Calculated properties

Calculations on Zn3Au9La2 [C222, orthorhombic] with r²SCAN yield a theoretical band gap with spin-orbit coupling of 0.00 eV.